GGA-PBEsol gives NbWIr6 (No. 187) a density of states within about 0.4 eV of the Fermi level of 0.462 states/eV per atom. HSE predicts that CaNb11Au4 (No. 5) (middle pair) has a density of states within about 0.4 eV of the Fermi level of 0.790 states/eV per atom. N12 gives a phosphorus-on-arsenic substitution (P(As)) (next to 1 As and 3 Pd) in IrPd3As8 (No. 148) (on 1 of 16 sublattice sites) a density of states within about 0.4 eV of the Fermi level of 0.325 states/eV per atom. vdW-DF-cx gives Y2FeIr4P3 (No. 21) a density of states within about 0.4 eV of the Fermi level of 0.380 states/eV per atom, a spin polarisation near the Fermi level of 3.85 % and a largest spin moment on one atom of 2.306 μB. LDA gives Ta2MoVS8 (No. 25) a density of states within about 0.4 eV of the Fermi level of 0.560 states/eV per atom, a spin polarisation near the Fermi level of -3.02 % and a largest spin moment on one atom of 0.725 μB. BEEF-vdW gives Si substituting for Ge in BaIrGe (P4/nmm) (1 in 16) a density of states within about 0.4 eV of the Fermi level of 0.576 states/eV per atom. GGA-PBEsol gives a germanium-on-gallium substitution (Ge(Ga)) in Mn2Ir2Co2GaSi (No. 115) (on 1 of 4 sublattice sites) a density of states within about 0.4 eV of the Fermi level of 0.396 states/eV per atom, a spin polarisation near the Fermi level of 74.85 %, a net spin moment of the cell of 37.01 μB and a largest spin moment on one atom of 3.290 μB. HSE gives HfMoN2 (No. 149) a density of states within about 0.4 eV of the Fermi level of 0.250 states/eV per atom. HSE predicts that a neutral missing tantalum atom (Va(Ta)) (site 1 of 3) in Ta4NbV3C8 (No. 25) (32-atom host supercell) has a density of states within about 0.4 eV of the Fermi level of 0.265 states/eV per atom. GGA-PBEsol gives Hf2Cu2SnSiAs2 (No. 115) a density of states within about 0.4 eV of the Fermi level of 0.202 states/eV per atom. HSE predicts that Al substituting for B (7-fold site) in FeB4 (P63/mmc) (1 in 32) has a density of states within about 0.4 eV of the Fermi level of 0.090 states/eV per atom and a spin polarisation near the Fermi level of 10.49 %. r²SCAN predicts that a cadmium-on-magnesium substitution (Cd(Mg)) in MgZr2N3 (No. 62) (on 1 of 8 sublattice sites) has a density of states within about 0.4 eV of the Fermi level of 0.164 states/eV per atom. r2SCAN+SOC predicts that neutral carbon in an interstitial position (C(i)) in Sc5SbTe4 (No. 87) (30-atom host supercell) has a density of states within about 0.4 eV of the Fermi level of 0.583 states/eV per atom. GGA-PBEsol gives a phosphorus-on-boron substitution (P(B)) in AlB2-type yttrium diboride (on 1 of 16 sublattice sites) a density of states within about 0.4 eV of the Fermi level of 0.305 states/eV per atom. GGA-PBEsol gives Pd6AuZn (No. 123) a density of states within about 0.4 eV of the Fermi level of 0.929 states/eV per atom. vdW-DF2 predicts that a silicon-on-antimony substitution (Si(Sb)) in Hf2Sb (No. 139) (on 1 of 16 sublattice sites) has a density of states within about 0.4 eV of the Fermi level of 0.706 states/eV per atom. r²SCAN predicts that a neutral iron-on-titanium antisite defect (Fe(Ti)) in Ti2FeIr (No. 123) (32-atom host supercell) (remark: doubtful) has a density of states within about 0.4 eV of the Fermi level of 0.552 states/eV per atom, a spin polarisation near the Fermi level of 20.91 %, a net spin moment of the cell of 9.832 μB and a largest spin moment on one atom of 3.239 μB. vdW-DF-C09 predicts that La2IrRu2Ni (No. 12) has a density of states within about 0.4 eV of the Fermi level of 0.872 states/eV per atom. r²SCAN gives an iron-on-iridium substitution (Fe(Ir)) (next to 10 Ir and 2 Mn) in MnIr8 (No. 139) (on 1 of 24 sublattice sites) a density of states within about 0.4 eV of the Fermi level of 0.850 states/eV per atom, a spin polarisation near the Fermi level of 7.96 % and a largest spin moment on one atom of 3.480 μB. LDA gives a neutral missing titanium atom (v(Ti)) (site 3 of 3) in Ti5TaAl2C4 (No. 164) (48-atom host supercell) a density of states within about 0.4 eV of the Fermi level of 0.385 states/eV per atom. r2SCAN+rVV10 gives Ca substituting for Zr in 1T-ZrTe2 (P-3m1) (1 in 9) (remark: doubtful) a density of states within about 0.4 eV of the Fermi level of 0.257 states/eV per atom. TM gives a neutral Al-on-Ir antisite in Ti2IrNiCu2Al2 (P-4m2) (32-atom cell) a density of states within about 0.4 eV of the Fermi level of 0.491 states/eV per atom. optB88-vdW gives Cd substituting for Zn (site 2 of 3) in ScHf2Zn9 (C2/m) (1 in 27) a density of states within about 0.4 eV of the Fermi level of 0.641 states/eV per atom. GGA-PBEsol gives Mg3ZrAu2 (No. 26) a density of states within about 0.4 eV of the Fermi level of 0.514 states/eV per atom, a shear modulus (Hill average) of 27.48 GPa, a Young's modulus (Hill average) of 73.45 GPa, a Poisson's ratio (Hill average) of 0.336, a longitudinal speed of sound in a polycrystal of 3.690 km/s and a transverse speed of sound in a polycrystal of 1.832 km/s.